Computed values

| Formula | Space group | System | Method | Remark | Result |
|---|---|---|---|---|---|
| Σ75 (7-51)[11-2] symmetric tilt grain boundary in bcc Mo | - | - | RPBE | not checked against measurements | W_sep 3.84 J m-2 |
| a single Cu adatom on monolayer 1T-PtSe2 | - | unreacted with the surface | rev-vdW-DF2 | the same calculation in r2SCAN+rVV10 missed its lab check | adsorption energy relative to the isolated gas-phase atom (positive = exothermic) 1.82 eV |
| pair of neutral Al and Fe atoms in vacuum | - | lowest-energy electronic solution found, head-on encounter, energy as ECM | scalar-relativistic CCSD(T) | not checked against measurements; less sure, as one determinant describes the pair poorly | minimum approach distance at an energy of 1 eV 1.829 Å; minimum approach distance at an energy of 3 eV 1.659 Å; minimum approach distance at an energy of 30 eV 1.140 Å |
| amorphous oxide with a metal composition of In:Ga:Zn = 10:1:1 | - | O atom (bonded to 3 In and 1 Ga at 1.99 to 2.16 Å), undefected host, quenched structure no. 2 | r2SCAN with semicore states | such values missed their lab check; a learned potential made the glass | electric quadrupole coupling constant C_Q of the O-17 nucleus -1.91 MHz |
| amorphous SiO2 with 4.1 OH/nm² | - | reaction [CHO2]* + MoO2Cl2 → Cl* + [CHO2]MoO2Cl at a full inhibitor layer of HCOOH (bound by HCOOH + OH* → CHO2* + H2O; 4.1 per nm²), 1.45 nm² supercell, gas pressure 10 Pa | transition-state theory on rev-vdW-DF2//r2SCAN+rVV10 | not checked against measurements; an unconfirmed saddle; one patch of a glass that a learned potential made; the slab has a lower form; with estimated vibrations | activation energy of the reaction from the adsorbed state, from the local Arrhenius slope at 400 °C 1.83 eV; base-10 logarithm of the unimolecular rate constant from the adsorbed state in s⁻¹ at 400 °C -1.3; decadic logarithm of the reverse reaction rate constant, k in s⁻¹, at 400 °C 4.4; log10 of the reactive sticking coefficient at 400 °C -13.3 |
| amorphous InGaZnO4 | - | Ga atom (bonded to 4 O; 3.21 Å from the defect) at interstitial H (charge -1; as H on metal; nearest metals In at 1.8 Å, In at 1.9 Å, Ga at 3.1 Å, Ga at 3.2 Å and Zn at 3.4 Å) | r2SCAN | such values missed their lab check; a learned potential made the glass; usually not the lowest form at this charge; includes a lasting rearrangement of the glass | ⁷¹Ga quadrupolar coupling constant C_Q 13.1 MHz; EFG asymmetry parameter η 0.36 |
| gaseous H2O2⁺ | - | doublet, cation of: hydrogen peroxide | ωB97X-D3(BJ) | - | vibrational wavenumber in the harmonic approximation (mode 1 out of 6, lowest first) 878 1/cm; vibrational wavenumber in the harmonic approximation (mode 2 out of 6, lowest first) 1328 1/cm; vibrational wavenumber in the harmonic approximation (mode 3 out of 6, lowest first) 1336 1/cm; vibrational wavenumber in the harmonic approximation (mode 4 out of 6, lowest first) 1604 1/cm; vibrational wavenumber in the harmonic approximation (mode 5 out of 6, lowest first) 3460 1/cm; vibrational wavenumber in the harmonic approximation (mode 6 out of 6, lowest first) 3482 1/cm |
| chlorinated monoclinic HfO2(-111) surface with 2.3 terminal and 6.9 bridging Cl atoms per nm² | - | reaction Cl* + SiMe3(NMe2) → NMe2* + SiMe3Cl (SiMe3(NMe2) = (dimethylamino)trimethylsilane), 1.31 nm² supercell, gas pressure 10 Pa | transition-state theory on HSE06-D3(BJ)//r2SCAN+rVV10 | r2SCAN+rVV10 missed its lab check on sticking probabilities; includes the strain of a crowded layer | activation energy of the reaction from the adsorbed state, from the local Arrhenius slope at 250 °C 3.13 eV; base-10 logarithm of the unimolecular rate constant from the adsorbed state in s⁻¹ at 250 °C -20.4; decadic logarithm of the reverse reaction rate constant, k in s⁻¹, at 250 °C -13.6; log10 of the reactive sticking coefficient at 250 °C -32.6 |
| β-Ga2O3:I (C2/m) with [I] = 1.6×10²¹ cm⁻³ (2.78% of the O sites) | - | periodic array of neutral dopants, site beside 3 Ga (1 of them tetrahedral), at the undoped r2SCAN lattice, no spin-orbit coupling | r2SCAN | not checked against measurements; forms that distort the whole host were lower | ratio of doped to pristine band group velocity at the Fermi level, with supercell folding corrected for 1.01; fraction of spectral weight remaining in the unfolded band at the Fermi surface (FS) 88 %; contribution of iodine orbitals to the band on the Fermi surface (FS) 1.9 %; host band weight on the substitution site before doping (at the Fermi surface) 1.5 % |
| cubic Ir | Fm-3m | yttrium replacing iridium at the 60-degree (1/2)⟨110⟩ dislocation, Burgers vector b = 1/2⟨110⟩, ξ = ⟨110⟩, glide on (111), linear defect density of 1 per 8.1 Å | PBEsol | the same calculation in r2SCAN missed its lab check in other metals | defect–dislocation interaction energy, with attraction counted as positive 1.81 eV |
| Ru(0001)-p(2×2)-O (θ = 1/4, hcp sites) | - | C atom (in C6H5S; bonded to 2 C and S, and to Ru of the surface) of reacted PhSH (split into C6H5S (on O and Ru) and H (on Ru)), surface concentration Γ = 0.99 nm⁻² | r2SCAN+rVV10 | other products may be lower | shortest C–C bond length 1.41 Å; maximum C–C bond length 1.54 Å; C–S bond length 1.79 Å; bond length between adsorbate C and surface Ru 2.15 Å; height along the surface normal, measured from the adsorbate-free slab's topmost heavy atom 0.9 Å |
| one He atom on free-standing graphene with a six-atom hole (one ring) whose 6 rim atoms are replaced by N | - | - | transition-state theory on rev-vdW-DF2 on r2SCAN+rVV10 geometries | not checked against measurements; rough, by a factor of ten or more; no tunnelling | per-pore rate of crossing the membrane barrier as log₁₀(r/s⁻¹), from the free gas at 25 °C and 1 bar 5.9; per-pore rate of crossing the membrane barrier as log₁₀(r/s⁻¹), from the free gas at 400 °C and 1 bar 6.9 |
| pair of neutral F and Pb atoms in vacuum | - | lowest-energy state found, with respect to the isolated atoms | scalar-relativistic r2SCAN | not checked against measurements | pair interaction energy at an interatomic distance of 0.25 Å 7158.1 eV; pair interaction energy at an interatomic distance of 0.3 Å 4613.4 eV; pair interaction energy at an interatomic distance of 0.35 Å 3115.4 eV; pair interaction energy at an interatomic distance of 0.4 Å 2187.7 eV; pair interaction energy at an interatomic distance of 0.45 Å 1577.1 eV; pair interaction energy at an interatomic distance of 0.5 Å 1155.5 eV |
| a-Si4O5N2 | - | one Ar atom | transition-state theory on PBE0-D3(BJ) on r2SCAN+rVV10 geometries | not checked against measurements; a learned potential made the glass; uncertain by an order of magnitude or more; a real film may be far more permeable | median log10 gas permeability over 5 cells (mol·m⁻¹·s⁻¹·Pa⁻¹, dilute limit, 25 °C) -52.3; median log10 gas permeability over 5 cells (mol·m⁻¹·s⁻¹·Pa⁻¹, dilute limit, 200 °C) -38.1; median log10 gas permeability over 5 cells (mol·m⁻¹·s⁻¹·Pa⁻¹, dilute limit, 400 °C) -30.9; median log10 gas permeability over 5 cells (mol·m⁻¹·s⁻¹·Pa⁻¹, dilute limit, 900 °C) -23.6 |
| cubic TaC | - | tantalum vacancy defect | PBEsol | not checked against measurements | formation energy change ΔE_form for a -1.5% hydrostatic change in cell volume -97 meV; formation energy change ΔE_form for a +1.5% hydrostatic change in cell volume 81 meV; formation energy relative to the unstrained crystal at -2% biaxial strain in the (001) plane -312 meV; formation energy relative to the unstrained crystal at +2% biaxial strain in the (001) plane 114 meV; ΔE^f (σ ∥ [100], ε = -1%) -55 meV; ΔE^f (σ ∥ [100], ε = +1%) 29 meV |
| the gas-phase dissociation [(TaF5)2]⁺ → TaF5⁺ + TaF5 | - | - | ωB97M-V//ωB97X-D3(BJ) | not checked against measurements | ΔE of dissociation at 0 K 1.55 eV |
| monoclinic Ba3 Ge2 N2 | P2_1/m | crystal structure from r2SCAN, cell edges b, a, c in order of increasing length | r2SCAN+SOC + Boltzmann transport with a constant mean free path | not checked against measurements; without dispersion, so weakly bound layers or chains may lie too far apart | orbital contribution to the transverse MR ratio (3-axis avg., B·λ = 100 T·nm) 1.1 %; orbital contribution to the transverse MR ratio (3-axis avg., B·λ = 1000 T·nm) 63 %; orbital Δρ/ρ (B ∥ I, three-axis average, Bℓ = 100 T nm) 1.2 %; orbital Δρ/ρ (B ∥ I, three-axis average, Bℓ = 1000 T nm) 53 % |
| amorphous TiO2 with 4.1 OH nm⁻² after the reaction O-H* + MoO2Cl2 → O-MoO2Cl* + HCl | - | reaction MoO2Cl* + H2 → MoHOCl(OH)*, supercell area of 1.46 nm² | HSE06-D3(BJ)//r2SCAN+rVV10 | not checked against measurements; one patch of a glass that a learned potential made; the precursor's own reaction is doubtful | surface reaction barrier starting from the adsorbed state 1.62 eV; transition-state level, with the zero of energy at the separated reactants 1.56 eV; reaction energy with the products still adsorbed, referenced to the separated reactants -0.02 eV |
| 2H-MoS2 | P6_3/mmc | zirconium incorporated on the molybdenum sublattice | HSE06 | - | zero-phonon line for hole capture in charge state -2 0.73 eV; relaxation energy E_rel (hole capture, initial charge -2) 0.02 eV; emission peak energy for radiative hole capture in charge state -2 0.71 eV; 300 K emission peak width (FWHM) for capture of a VBM hole by the -2 charge state 0.07 eV |
| beta-Si3N4 | - | gallium incorporated on the silicon sublattice, charge -1, atom: N with 2 Si at 1.68 Å and 1 Ga at 1.88 Å, 1.9 Å from the defect | PBEsol ΔSCF on r2SCAN geometries | such values missed their lab check | N 1s BE shift referenced to the same crystallographic site in the pristine host -1.24 eV; ΔEB(N 1s) relative to the perfect-crystal N site average -1.15 eV |
| yttrium-doped wurtzite AlN (25% of cation sites) | - | no applied stress, one SQS realization with cell contents Al36Y12N48 | LDA | the same calculation in r2SCAN+rVV10 missed its lab check | high-frequency dielectric constant perpendicular to the c axis 5.36; ion-clamped dielectric constant parallel to c 5.46 |
| gas-phase fragmentation of RhH(PF3)⁺ to H⁺ and neutral Rh(PF3) | - | - | ωB97M-V//ωB97X-D3(BJ) | not checked against measurements; unsure, as CCSD(T) disagrees | ΔE of dissociation at 0 K 8.19 eV |
| tetragonal Ag1 Li1 | I4_1/amd | cell and coordinates from the r²SCAN meta-GGA | PBEsol | the lattice has imaginary phonons at 295 K in one or more functionals | ρλ along the a axis at constant λ 10.7 ×10⁻¹⁶ Ω m²; ρλ along the c axis at constant λ 11.0 ×10⁻¹⁶ Ω m²; ρλ (constant λ, from direction-averaged σ) 10.8 ×10⁻¹⁶ Ω m² |
| gas-phase oxidative addition WCp2 + H2 → WH2Cp2 | - | - | PW6B95-D3(BJ)//ωB97X-D3(BJ) | the same calculation in ωB97M-V missed its lab check on transition metals' reaction enthalpies; strong spin-orbit coupling is left out | ΔH of reaction at 298 K -169.9 kJ/mol |